Computed values

Within r²SCAN-L, an In$_{Al}$ center (site 5 of 7) in CuAl$_{3}$ (No. 164) (2.08% In) is found to have a DOS near E$_{F}$ (about ±0.4 eV) of 0.363 states/eV per atom.

Within DFT-LDA, MnFe$_{6}$Co (No. 139) is found to have a DOS near E$_{F}$ (about ±0.4 eV) of 1.209 states/eV per atom, a spin polarization near E$_{F}$ of 21.38 % and a largest atomic spin magnetic moment of 2.089 Bohr magnetons.

Within DFT-LDA, a V$_{Mo}^{×}$ center (site 3 of 7) in W$_{3}$Mo$_{13}$ (No. 38) (32-atom cell, Mo-rich) (remark: doubtful: it includes the strain energy of another functional's geometry) is found to have an E$_{form}$ of 3.44 eV.

Within HSE06 hybrid DFT, a P$_{In}^{×}$ center (site 1 of 3) in In$_{7}$AlP$_{8}$ (No. 42) (32-atom cell) is found to have a calculated largest energy gap near the Fermi level of 0.278 eV, a calculated highest occupied to lowest unoccupied eigenvalue gap of 0.179 eV, a M$_{tot}$ per cell of 0.000 Bohr magnetons and a largest atomic spin magnetic moment of 0.000 Bohr magnetons.

The (11$\bar{2}$0) surface of Rh$_{3}$Co$_{4}$ (No. 166) (6.5 Å film) was studied in DFT-LDA (remark: doubtful), where its spin polarization near E$_{F}$ equals -20.41 %.

The (11$\bar{2}$0) surface of BaSr$_{2}$Cu (No. 166) (10.9 Å film) was studied in HSE06 hybrid DFT, where its DOS near E$_{F}$ (about ±0.2 eV) equals 1.116 states/eV per atom.

Within HSE06 hybrid DFT, a V$_{Au}^{×}$ center (site 2 of 3) in Ca$_{2}$Au$_{4}$Ga$_{3}$Sn (No. 115) (30-atom cell) is found to have a DOS near E$_{F}$ (about ±0.4 eV) of 0.349 states/eV per atom.

Within N12, the (010) surface of La$_{2}$GaAl$_{5}$ (No. 38) (9.9 Å film) (remark: doubtful: it includes the strain energy of another functional's geometry) is found to have a surface energy per unit area of 1.35 J/m2.

Within HSE06 hybrid DFT, the (11$\bar{2}$0) surface of CrRu$_{3}$ (No. 187) (8.0 Å film) is found to have a work function Φ of 4.37 eV.

Within HSE06 hybrid DFT, the (010) surface of Al$_{4}$GaP$_{3}$As$_{2}$ (No. 8) (5.9 Å film) is found to have an electron affinity χ of 4.87 eV.

A Ni$_{Cu}$ center (site 1 of 2) in Cu$_{3}$Si (No. 59) (1 in 24) was studied in DFT (PBEsol), where its DOS near E$_{F}$ (about ±0.4 eV) equals 0.276 states/eV per atom.

A V$_{In}^{×}$ center (14-fold site) in SrAg$_{4}$In$_{8}$ (No. 12) (26-atom cell, from the pure elements) was studied in HSE06 hybrid DFT (remark: doubtful: it includes the strain energy of another functional's geometry), where its E$_{form}$ equals 0.54 eV.